First-principles data

Al6P3As2Sb (space group P-4m2) | PET-MAD-S 1.6 (machine-learned potential) | ΔH$_f$ -0.58 eV atom⁻¹
ZnAgGaSe$_2$S (space group #1) | r²SCAN | ΔH$_f$ -0.67 eV atom⁻¹
Ni$_3$CuAl$_2$ (space group #123) | PBEsol | ΔH$_f$ -0.46 eV atom⁻¹
MgSnZn$_2$O$_4$ (space group #25) | LDA (remark: doubtful: it includes the strain energy of another functional's geometry) | ΔH$_f$ -1.82 eV atom⁻¹
Na$_3$Sr$_3$P$_2$Sb (space group #189) | PET-OMat-S (machine-learned potential) | ΔH$_f$ -0.79 eV atom⁻¹
tetragonal Cs2 Te4 Ti1 Zn1 (space group I-42m) | PET-OMat-S (machine-learned potential) | ΔH$_f$ -0.77 eV atom⁻¹
HfTi$_2$WN$_4$ (space group #25) | HSE06 (remark: doubtful: it includes the strain energy of another functional's geometry) | ΔH$_f$ -1.33 eV atom⁻¹
Zr$_4$InN$_2$S (space group #187) | HSE06 (remark: doubtful: it includes the strain energy of another functional's geometry) | ΔH$_f$ -1.48 eV atom⁻¹
Sr3CaRh6Mg2 (space group R3m) | rev-vdW-DF2 (remark: doubtful: it includes the strain energy of another functional's geometry) | ΔH$_f$ -0.32 eV atom⁻¹
MoV2N (space group C2/m) | LDA (remark: doubtful: it includes the strain energy of another functional's geometry) | ΔH$_f$ -0.79 eV atom⁻¹
Nb$_5$Cr (space group #65) | r²SCAN | ΔH$_f$ 0.10 eV atom⁻¹
Sr$_2$CaSe$_3$ (space group #164) | r²SCAN | ΔH$_f$ -2.35 eV atom⁻¹